DFT results

- amorphous Ga-Zn-O with Ga:Zn = 5:1, Ga atom (bonded to 4 O; 2.99 Å from the defect) at interstitial H (charge +1; as a hydroxyl; nearest metals Ga at 2.3 Å, Ga at 2.4 Å, Ga at 2.7 Å, Ga at 2.9 Å and Ga at 3.0 Å): r2SCAN (remark: not checked against measurements; a learned potential made the glass; without the cell's charged background, about 0.2 eV higher per unit of positive charge; with the core hole its sign may differ) Ga 1s BE shift (initial state only) vs. mean Ga BE of the defect-free film 0.02 eV, initial-state ΔBE(Ga 1s) vs. the same atom without the defect 0.10 eV
- Ga₂O₃ in the amorphous phase, Ga atom (bonded to 4 O; 4.00 Å from the defect) at interstitial H (charge +1; as a hydroxyl; nearest metals Ga at 2.3 Å, Ga at 2.3 Å, Ga at 2.5 Å, Ga at 2.5 Å and Ga at 3.1 Å): r2SCAN (remark: not checked against measurements; a learned potential made the glass; without the cell's charged background, about 0.2 eV higher per unit of positive charge; with the core hole its sign may differ) Ga 1s BE shift (initial state only) vs. mean Ga BE of the defect-free film 0.03 eV, initial-state ΔBE(Ga 1s) vs. the same atom without the defect 0.05 eV